1. ZnNb$_2$Ti$_4$Sb [Pmmm, No. 47]: r2SCAN+rVV10 formation energy -0.2 eV per atom
2. RhNi$_2$Ge$_3$ [Cmmm, No. 65]: r²SCAN formation energy -0.3 eV per atom
3. Na3CuAg2As2 [C2/m]: r²SCAN formation energy -0.4 eV per atom
4. ZnCu$_2$Ge$_5$P$_8$ [P$\bar{4}$, No. 81]: r²SCAN formation energy -0.2 eV per atom
5. Ni$_{16}$EuBa$_{15}$O$_{32}$ [Pm, No. 6]: HSEsol formation energy -2.1 eV per atom
6. A15 Nb3Ge [Pm-3n]: BEEF-vdW formation energy -0.3 eV per atom
7. Ba$_2$Ge$_3$Si [P$\bar{3}$m1, No. 164]: r2SCAN+rVV10 formation energy -0.6 eV per atom
8. Ba [Im-3m]: r2SCAN+rVV10 formation energy 0.0 eV per atom